DFT results

With r²SCAN, we obtain for Rh3Mg2In (P4/mmm) a volume per atom of 15.3 Å^3/atom.
Calculations on RbBiCl3F (#8) with HSE06 yield an average electron effective mass of 0.52 m₀.
Calculations on Zn2Hg3STe4 (#8) with PBEsol yield an enthalpy of formation of -0.26 eV atom⁻¹.
With PET-OMat-S (machine-learned potential), we obtain for ordered Ta0.5Nb0.5Ni (#123) a K0 of 182 GPa.